Computed values

We ran r2SCAN on r2SCAN+rVV10 geometries on a Cl atom (bonded to B) of intact adsorbed BCl3 on Ir(111), with a quarter layer of O in fcc hollows (2×2) (coverage 0.98 per nm²) (remark: partly dissociated, with a bond stretched by over 18%; a bond of the surface opens) and found that its Bader charge of Cl (ground state) is -0.70 e, its Bader charge of Cl (with the core hole, counting its charge) is 0.01 e and its adsorbate's gain of Bader electrons with the core hole (which overstates the charge transfer) is 0.47.

We ran r2SCAN+rVV10 on Ga-doped rutile TiO₂ with 2 Ga replacing Ti and 1 O vacancy per 24 formula units (lowest arrangement found, stress-free, space group Amm2) (remark: not checked against measurements) and found that its effective coordination number of Ga is 4.9, its largest displacement of Ga from its ideal site is 0.26 Å and its largest displacement of O from its ideal site is 0.15 Å.

We ran r2SCAN ΔSCF on r2SCAN+rVV10 geometries on a surface O atom (bonded to H and Si, and to Al of the adsorbate; donating an H bond to O; 0.1 Å below the adsorbate-free surface's top heavy atom) beside intact adsorbed AlHMe2 on amorphous SiO₂ with 4.1 OH groups/nm² (surface coverage 0.69 nm⁻²) (remark: its lab check passed, but had no case like this; one small patch, and a learned potential made the glass; the surface is metastable, as it has a lower form; at best metastable, as a reacted form is lower) and found that its core-level O 1s binding energy (from the vacuum level of the adsorbate-free surface, calibrated to one measured line) is 538.89 eV, its core-level O 1s binding-energy shift (relative to the substrate's own line) is 0.68 eV, its initial-state part of the O 1s shift (relative to the substrate's own line) is 0.49 eV and its final-state (screening) part of the O 1s shift (relative to the substrate's own line) is 0.19 eV.

When interstitial Cl in amorphous In-Ga oxide (In:Ga = 1:5) (at a site where it rests at charge -1 as a chloride ion, with Cl bonded to Ga at 2.38 Å, Ga at 2.56 Å, Fermi level at the conduction band minimum, against ½Cl2) is calculated with HISS (remark: a learned potential made the glass; not checked against measurements; one site in one model; includes a lasting rearrangement of the glass), the formation energy (charge -1) is -1.17 eV.